At the r2SCAN level, PdPtSn₈ (space group C222, #21) (+3% uniaxial strain parallel to [100]) shows a largest Pd–ligand distance in the first coordination shell of 2.825 Å and an average strain perpendicular to the loading direction of -0.882 %. According to rVV10, PdSeS (space group Pca2₁, #29) (under biaxial strain of +0.75% in the (001) plane) has a largest Pd–ligand distance in the first coordination shell of 2.504 Å and a strain perpendicular to the (001) plane of -0.327 %. At the PBEsol level, Co3Pd (space group Imm2) (-1.2% biaxial strain in the (010) plane) shows a largest Pd–ligand distance in the first coordination shell of 2.558 Å and a strain perpendicular to the (010) plane of 0.741 %. At the PBE level, Pd₃Nb₂S₈ (space group Pbam, #55) (under biaxial strain of -2.25% in the (001) plane) shows a largest Pd–ligand distance in the first coordination shell of 2.502 Å and a strain perpendicular to the (001) plane of 0.390 %. At the PBE level, PdNiGe₂ (space group P2₁/m, #11) (under biaxial strain of +4.5% in the (010) plane) shows a largest Pd–ligand distance in the first coordination shell of 3.050 Å and a strain perpendicular to the (010) plane of -6.776 %. At the PBEsol level, Fe₃Co₈Pd (space group P2/m, #10) (under biaxial strain of +2% in the (010) plane) shows a largest Pd–ligand distance in the first coordination shell of 2.597 Å and a strain perpendicular to the (010) plane of -2.644 %. According to PBEsol, Pt₃Pd (space group Cmmm, #65) (+1% uniaxial strain parallel to [100]) has a largest Pd–ligand distance in the first coordination shell of 2.797 Å and an average strain perpendicular to the loading direction of -0.388 %. At the PBE level, Ag2PdO2 (space group Immm) (+1.2% biaxial strain in the (001) plane) shows a largest Pd–ligand distance in the first coordination shell of 2.065 Å and a strain perpendicular to the (001) plane of -1.563 %. At the PBEsol level, Lu4PdGe8 (space group Pmm2) shows a largest Pd–ligand distance in the first coordination shell of 2.517 Å. According to PBE, PdPBr (space group P2₁2₁2₁, #19) has a largest Pd–ligand distance in the first coordination shell of 2.628 Å. At the PBEsol level, Pd₂GeSi (space group P2₁, #4) (under biaxial strain of +3% in the (100) plane) shows a largest Pd–ligand distance in the first coordination shell of 3.320 Å and a strain perpendicular to the (100) plane of -3.040 %. According to PBEsol, PdAuSn₈ (space group C222, #21) (+0.8% uniaxial strain parallel to [010]) has a largest Pd–ligand distance in the first coordination shell of 2.793 Å and an average strain perpendicular to the loading direction of -0.343 %. According to PBEsol, CoPdGe2 (space group Pmn21) (+3% uniaxial strain along [100]) has a largest Pd–ligand distance in the first coordination shell of 2.939 Å and an average strain perpendicular to the loading direction of -1.206 %. At the r2SCAN level, CoPdSbAs (space group Pmm2) (+1.2% biaxial strain in the (001) plane) shows a largest Pd–ligand distance in the first coordination shell of 2.777 Å and a strain perpendicular to the (001) plane of -1.406 %. According to PBE, PdAu3Sn2 (space group C2/m) (-0.75% biaxial strain in the (001) plane) has a largest Pd–ligand distance in the first coordination shell of 3.443 Å and a strain perpendicular to the (001) plane of 0.989 %. At the PBE level, PdAg₅Sn₂ (space group Pmm2, #25) (under biaxial strain of +2% in the (100) plane) shows a largest Pd–ligand distance in the first coordination shell of 3.094 Å and a strain perpendicular to the (100) plane of -1.738 %.